ordered TiSi0.5Ge0.5 (space group C2/m)
functional: DFT-r2SCAN
lowest optical phonon frequency at Γ (imaginary shown as negative): -26.23 cm-1

α-tin(II) oxide
functional: r²SCAN+rVV10
lowest optical phonon frequency at Γ (imaginary shown as negative): 117.3 cm-1

GeSi2 (space group P-3m1), +3.6% isotropic strain within the (0001) plane
functional: GFN1-xTB (tight binding)
lowest optical phonon frequency at Γ (imaginary shown as negative): 62.69 cm-1

Pt6CoMn (space group R-3m)
functional: MACE-MPA-0 (machine-learned potential)
lowest optical phonon frequency at Γ (imaginary shown as negative): 18.70 cm-1